Compound	System	Method	Remark	Result
amorphous InGaZnO4	Zn atom (bonded to 4 O; 3.54 Å from the defect) at interstitial H (charge -1; as H on metal; nearest metals Zn at 1.6 Å, Ga at 1.7 Å, Zn at 3.0 Å, Zn at 3.2 Å and Ga at 3.3 Å)	LAK on r2SCAN geometries	such values missed their lab check; a learned potential made the glass; usually not the lowest form at this charge	zinc-67 quadrupolar coupling C_Q -18.2 MHz
amorphous indium gallium zinc oxide with an atomic ratio of In:Ga:Zn = 1:1:4	Zn atom (bonded to 5 O; to 4 O without the defect; 2.57 Å from the defect) at interstitial H (charge +1; as a hydroxyl; nearest metals Zn at 2.3 Å, Zn at 2.4 Å, Zn at 2.5 Å, Zn at 2.6 Å and In at 2.7 Å)	r2SCAN	such values missed their lab check; a learned potential made the glass	zinc-67 quadrupolar coupling C_Q 19.6 MHz; quadrupole asymmetry parameter η 0.74
amorphous In-Ga-Zn oxide (In:Ga:Zn = 1:3:2)	Zn atom (bonded to 3 O at 1.88 to 1.92 Å), defect-free, quenched sample 3	HSE06 on r2SCAN geometries	such values missed their lab check; a learned potential made the glass	zinc-67 quadrupolar coupling C_Q 52.5 MHz
amorphous indium gallium zinc oxide with an atomic ratio of In:Ga:Zn = 5:1:6	Zn atom (bonded to 4 O; 3.90 Å from the defect) at interstitial H (charge -1; as H on metal; nearest metals Zn at 1.7 Å, In at 2.0 Å, In at 2.8 Å, In at 3.0 Å and Zn at 3.1 Å)	LAK on r2SCAN geometries	such values missed their lab check; a learned potential made the glass; usually not the lowest form at this charge	zinc-67 quadrupolar coupling C_Q 9.5 MHz
amorphous gallium zinc oxide with an atomic Ga:Zn ratio of 1:2	Zn atom (bonded to 4 O at 1.89 to 2.05 Å) (the lower in coupling of 2 such), defect-free, quenched sample 1	HSE06 on r2SCAN geometries	such values missed their lab check; a learned potential made the glass	zinc-67 quadrupolar coupling C_Q 26.0 MHz
amorphous indium gallium zinc oxide with an atomic ratio of In:Ga:Zn = 2:1:1	Zn atom (bonded to 4 O; 3.98 Å from the defect) at an O vacancy holding one H (charge +1; as H on metal; the missing O was bonded to 4 In; nearest metals In at 2.0 Å, In at 2.3 Å, In at 2.5 Å, In at 2.7 Å and In at 3.6 Å)	LAK on r2SCAN geometries	such values missed their lab check; a learned potential made the glass	zinc-67 quadrupolar coupling C_Q 18.6 MHz
amorphous indium zinc oxide with an atomic In:Zn ratio of 1:5	Zn atom (bonded to 4 O at 1.92 to 2.09 Å), defect-free, quenched sample 2	LAK on r2SCAN geometries	such values missed their lab check; a learned potential made the glass	zinc-67 quadrupolar coupling C_Q 28.1 MHz
amorphous In-Ga-Zn oxide (In:Ga:Zn = 2:2:1)	Zn atom (bonded to 4 O at 1.91 to 2.09 Å), defect-free, quenched sample 3	r2SCAN	such values missed their lab check; a learned potential made the glass	zinc-67 quadrupolar coupling C_Q 28.5 MHz; quadrupole asymmetry parameter η 0.53
amorphous indium gallium zinc oxide with an atomic ratio of In:Ga:Zn = 1:2:1	Zn atom (bonded to 4 O; 3.62 Å from the defect) at an O vacancy (charge +2; the missing O was bonded to 3 Ga; nearest metals Ga at 2.5 Å, Ga at 2.6 Å, Ga at 2.8 Å, Zn at 3.5 Å and Ga at 3.6 Å)	LAK on r2SCAN geometries	such values missed their lab check; a learned potential made the glass; includes a lasting rearrangement of the glass	zinc-67 quadrupolar coupling C_Q 11.0 MHz
amorphous indium zinc oxide with an atomic In:Zn ratio of 1:2	Zn atom (bonded to 5 O; 3.64 Å from the defect) at an O vacancy holding one H (charge -1; as H on metal; the missing O was bonded to 2 In and 2 Zn; nearest metals Zn at 1.9 Å, Zn at 2.0 Å, In at 2.2 Å, In at 2.4 Å and Zn at 3.3 Å)	HSE06 on r2SCAN geometries	such values missed their lab check; a learned potential made the glass; it may ionize in a larger cell; metals trap two of the electrons, and in HSE06 such forms are almost never as stable as charge +1	zinc-67 quadrupolar coupling C_Q -24.1 MHz
amorphous indium gallium zinc oxide with an atomic ratio of In:Ga:Zn = 1:3:6	Zn atom (bonded to 5 O; 2.75 Å from the defect) at interstitial H (charge -1; as a hydroxyl; nearest metals Ga at 2.4 Å, Zn at 2.5 Å, Zn at 2.6 Å, Zn at 2.7 Å and Ga at 2.9 Å)	r2SCAN	such values missed their lab check; a learned potential made the glass; metals trap two of the electrons, and in HSE06 such forms are almost never as stable as charge +1; includes a lasting rearrangement of the glass	zinc-67 quadrupolar coupling C_Q 10.1 MHz; quadrupole asymmetry parameter η 0.63
amorphous indium gallium zinc oxide with an atomic ratio of In:Ga:Zn = 5:1:3	Zn atom (bonded to 4 O at 1.86 to 2.07 Å), defect-free, quenched sample 3	HSE06 on r2SCAN geometries	such values missed their lab check; a learned potential made the glass	zinc-67 quadrupolar coupling C_Q -26.7 MHz
amorphous gallium zinc oxide with an atomic Ga:Zn ratio of 1:1	Zn atom (bonded to 4 O; 3.76 Å from the defect) at interstitial H (charge +1; as a hydroxyl; nearest metals Zn at 2.3 Å, Zn at 2.4 Å, Zn at 2.5 Å, Zn at 2.8 Å and Zn at 3.2 Å)	r2SCAN	such values missed their lab check; a learned potential made the glass; the sign means little, as η is near 1	zinc-67 quadrupolar coupling C_Q -12.8 MHz; quadrupole asymmetry parameter η 0.97
amorphous gallium zinc oxide with an atomic Ga:Zn ratio of 5:1	Zn atom (bonded to 4 O; 3.85 Å from the defect) at interstitial H (charge -1; as a hydroxyl; nearest metals Zn at 2.4 Å, Ga at 2.4 Å, Ga at 2.9 Å, Ga at 3.1 Å and Ga at 3.6 Å)	r2SCAN	such values missed their lab check; a learned potential made the glass; metals trap two of the electrons, and in HSE06 such forms are almost never as stable as charge +1; includes a lasting rearrangement of the glass	zinc-67 quadrupolar coupling C_Q -20.0 MHz; quadrupole asymmetry parameter η 0.70
amorphous indium gallium zinc oxide with an atomic ratio of In:Ga:Zn = 2:1:2	Zn atom (bonded to 4 O at 1.82 to 2.32 Å), defect-free, quenched sample 2	r2SCAN with semicore states	such values missed their lab check; a learned potential made the glass	zinc-67 quadrupolar coupling C_Q -39.9 MHz
amorphous indium gallium zinc oxide with an atomic ratio of In:Ga:Zn = 2:1:3	Zn atom (bonded to 4 O; 2.70 Å from the defect) at interstitial H (charge -1; as a hydroxyl; nearest metals Ga at 2.4 Å, Zn at 2.5 Å, Zn at 2.5 Å, In at 2.5 Å and Zn at 2.6 Å)	r2SCAN	such values missed their lab check; a learned potential made the glass; it may ionize in a larger cell; metals trap two of the electrons, and in HSE06 such forms are almost never as stable as charge +1; includes a lasting rearrangement of the glass	zinc-67 quadrupolar coupling C_Q 19.2 MHz; quadrupole asymmetry parameter η 0.34
amorphous In-Zn oxide (In:Zn = 1:1)	Zn atom (bonded to 5 O; 3.76 Å from the defect) at an O vacancy holding two H (charge +2; as one H on metal and a hydroxyl; the missing O was bonded to 4 In; nearest metals In at 2.0 Å, In at 2.1 Å, In at 2.4 Å, In at 2.6 Å and In at 3.5 Å)	LAK on r2SCAN geometries	such values missed their lab check; a learned potential made the glass	zinc-67 quadrupolar coupling C_Q -25.7 MHz
amorphous In-Ga-Zn oxide (In:Ga:Zn = 1:1:2)	Zn atom (bonded to 4 O; 2.47 Å from the defect) at an O vacancy holding two H (charge +2; as one H on metal and a hydroxyl; the missing O was bonded to 2 In and 2 Zn; nearest metals Zn at 1.8 Å, In at 2.1 Å, In at 2.4 Å, Zn at 3.0 Å and Ga at 3.4 Å)	LAK on r2SCAN geometries	such values missed their lab check; a learned potential made the glass	zinc-67 quadrupolar coupling C_Q -16.7 MHz
amorphous Ga-Zn oxide (Ga:Zn = 1:5)	Zn atom (bonded to 4 O; 2.68 Å from the defect) at an O vacancy (charge +2; the missing O was bonded to 4 Zn; nearest metals Zn at 2.4 Å, Zn at 2.5 Å, Zn at 2.5 Å, Zn at 2.7 Å and Zn at 3.6 Å)	HSE06 on r2SCAN geometries	such values missed their lab check; a learned potential made the glass	zinc-67 quadrupolar coupling C_Q 37.1 MHz
amorphous indium gallium zinc oxide with an atomic ratio of In:Ga:Zn = 4:1:1	Zn atom (bonded to 4 O; 3.74 Å from the defect) at an O vacancy holding two H (charge +2; as one H on metal and a hydroxyl; the missing O was bonded to 3 In and 1 Ga; nearest metals In at 2.2 Å, In at 2.2 Å, In at 2.3 Å, Ga at 2.4 Å and In at 3.1 Å)	LAK on r2SCAN geometries	such values missed their lab check; a learned potential made the glass	zinc-67 quadrupolar coupling C_Q 22.0 MHz
amorphous indium gallium zinc oxide with an atomic ratio of In:Ga:Zn = 3:2:1	Zn atom (bonded to 4 O; 3.06 Å from the defect) at an O vacancy holding two H (charge 0; as two H on metals; the missing O was bonded to 2 In, 1 Ga and 1 Zn; nearest metals Zn at 1.9 Å, Ga at 2.1 Å, In at 2.5 Å, In at 3.1 Å and In at 3.6 Å)	r2SCAN	such values missed their lab check; a learned potential made the glass	zinc-67 quadrupolar coupling C_Q 33.8 MHz; quadrupole asymmetry parameter η 0.47
amorphous indium gallium zinc oxide with an atomic ratio of In:Ga:Zn = 3:1:2	Zn atom (bonded to 5 O at 1.93 to 2.32 Å), defect-free, quenched sample 7	LAK on r2SCAN geometries	such values missed their lab check; a learned potential made the glass	zinc-67 quadrupolar coupling C_Q 21.7 MHz
amorphous indium zinc oxide with an atomic In:Zn ratio of 1:3	Zn atom (bonded to 4 O; 3.19 Å from the defect) at interstitial H (charge -1; as a hydroxyl; nearest metals Zn at 2.3 Å, Zn at 2.4 Å, In at 2.7 Å, Zn at 2.7 Å and Zn at 2.8 Å)	r2SCAN	such values missed their lab check; a learned potential made the glass; it may ionize in a larger cell; metals trap two of the electrons, and in HSE06 such forms are almost never as stable as charge +1	zinc-67 quadrupolar coupling C_Q -24.6 MHz; quadrupole asymmetry parameter η 0.61
amorphous indium gallium zinc oxide with an atomic ratio of In:Ga:Zn = 4:2:3	Zn atom (bonded to 4 O; 2.73 Å from the defect) at an O vacancy holding two H (charge 0; as two H on metals; the missing O was bonded to 3 In; nearest metals In at 1.9 Å, In at 2.2 Å, In at 2.3 Å, Zn at 2.9 Å and Zn at 3.2 Å)	r2SCAN	such values missed their lab check; a learned potential made the glass	zinc-67 quadrupolar coupling C_Q -15.1 MHz; quadrupole asymmetry parameter η 0.36